Simulation summary

According to r2SCAN+rVV10, the etch step (*O)(*Si)(*SiH)SiF + HF(g) + H2O(g) → (*O)(*SiH)SiF2 + *SiH + H2O(g) (HF breaking the Si-Si back bond, with H2O as the proton's relay; O inserted in one of its back bonds) on Si(100)-(2×1), with one H on each dimer atom (1.18 nm² cell) (remark: the saddle covers only a later part of the step) has a Si-F distance at the transition state (a bond that the reaction forms) of 1.68 Å, a O-H distance at the transition state (a bond that the reaction forms) of 1.03 Å, a Si-H distance at the transition state (a bond that the reaction forms) of 2.45 Å, a scissile F–H bond length in the transition structure of 1.42 Å, a scissile O–H bond length in the transition structure of 1.00 Å and a scissile Si–Si bond length in the transition-state geometry of 2.75 Å.

At the r2SCAN+rVV10 level, the etch step (*O)3Si(CH3) + HF(g) → (*O)3SiF + CH4(g) (HF replacing CH3) on amorphous SiO2 with 4.1 Si-CH3 per nm² (initial Si site coordination: 3 O at 1.62/1.64/1.67 Å + 1 C at 1.85 Å, A_cell = 1.45 nm²) (remark: one patch of a glass that a learned potential made; one site of one small amorphous model) shows a r(Si-F) at the TS, bond formed of 1.94 Å, a r(C-H) at the TS, bond formed of 1.34 Å, a F-H separation at the saddle point (bond broken in the reaction) of 1.18 Å, a Si-C separation at the saddle point (bond broken in the reaction) of 2.12 Å and a lower bound on the magnitude of the transition-state imaginary frequency of 865 cm⁻¹.